Si-C cleavage by HF(aq) in Si(OH)$_3$-CH$_2$CH$_2$SiH$_3$ (cluster model for SiC or SiCO), 3 further explicit waters, etchant at 1 mol/L, a second alternative to the lowest path found, dissociative path; LC-ωPBE-D3(BJ)/SMD//B3LYP-D4 (remark: this method missed its lab check); Δ‡G at 25 °C (greatest increase from the reactants or any preceding local minimum) 179.5 kJ mol⁻¹
aqueous etch step in which H$_3$PO$_4$ cleaves the Si-O bond of Si(OH)$_2$-O in the ring cluster Si(OH)$_2$O(SiH$_2$O) used to model strained SiO$_2$, 3 further explicit waters, etchant at 1 mol/L, associative path; r2SCAN-D4/SMD//B3LYP-D4 (remark: this method missed its lab check); Δ‡G at 25 °C (greatest increase from the reactants or any preceding local minimum) 25.0 kJ mol⁻¹; lg(k/s⁻¹) per bond from Eyring theory at 25 °C and c(etchant) = 1 mol/L 8.4
aqueous etch step in which water, assisted by H$_3$PO$_4$, cleaves the Si-Si bond of the Si cluster model Si(SiH$_3$)$_2$(OH)-SiH$_3$, 3 further explicit waters, etchant at 1 mol/L, an alternative to the lowest path found, associative path; ωB97M-V/SMD//B3LYP-D4 (remark: this method missed its lab check; a structure keeps a stray imaginary mode); Δ‡G at 25 °C (greatest increase from the reactants or any preceding local minimum) 125.2 kJ mol⁻¹
water attack facilitated by HF(aq) on the SiN_x model cluster Si(NHSiH$_3$)$_2$(OH)-NHSiH$_3$ with rupture of the Si–N bond, 3 further explicit waters, etchant at 1 mol/L, associative path; r2SCAN-D4/SMD//B3LYP-D4 (remark: this method missed its lab check; ωB97M-V's Si-N barriers are far below those from measured etch rates); Δ‡G at 25 °C (greatest increase from the reactants or any preceding local minimum) 60.5 kJ mol⁻¹; lg(k/s⁻¹) per bond from Eyring theory at 25 °C and c(etchant) = 1 mol/L 2.2
SiON wet-etch step in which HF and H$_3$O⁺ jointly cleave the Si-N bond of the model cluster Si(OSiH$_3$)$_2$(NH$_2$)-NHSiH$_3$ in water, 3 further explicit waters, etchant at 1 mol/L, its parts already together, an alternative to the lowest path found, associative path; PBE0-D3(BJ)/SMD//B3LYP-D4 (remark: this method missed its lab check; ωB97M-V's Si-N barriers are far below those from measured etch rates); Δ‡G at 25 °C (greatest increase from the reactants or any preceding local minimum) 45.6 kJ mol⁻¹
HO$_2$⁻-mediated Si–H bond oxidation of the Si model cluster SiH(SiH$_3$)$_2$–H in water, 3 further explicit waters, etchant at 1 mol/L, multistep oxidation; ωB97M-V/SMD//B3LYP-D4 (remark: this method missed its lab check; probably too high, as this functional overestimates saddles with a long O-O bond); Δ‡G at 25 °C (greatest increase from the reactants or any preceding local minimum) 85.5 kJ mol⁻¹; lg(k/s⁻¹) per bond from Eyring theory at 25 °C and c(etchant) = 1 mol/L -2.2; log10 of the bimolecular Eyring rate constant per bond (L mol⁻¹ s⁻¹, 25 °C, dilute limit) -2.2
aqueous cleavage of the Si-O bond of Si(OH)2-O in the ring Si(OH)2O(SiH2O)3 (a cluster model of SiO2) by OH⁻, 3 further explicit waters, etchant at 1 mol/L, associative path; LC-ωPBE-D3(BJ)/SMD//B3LYP-D4 (remark: this method missed its lab check); Δ‡G at 25 °C (greatest increase from the reactants or any preceding local minimum) 69.5 kJ mol⁻¹; lg(k/s⁻¹) per bond from Eyring theory at 25 °C and c(etchant) = 1 mol/L 0.6
breaking of the Si–Cl bond in Si(OH)$_3$-Cl by aqueous HF$_2$⁻, 3 further explicit waters, etchant at 1 mol/L, associative path; LC-ωPBE-D3(BJ)/SMD//B3LYP-D4 (remark: this method missed its lab check); Δ‡G at 25 °C (greatest increase from the reactants or any preceding local minimum) 38.2 kJ mol⁻¹; lg(k/s⁻¹) per bond from Eyring theory at 25 °C and c(etchant) = 1 mol/L 6.1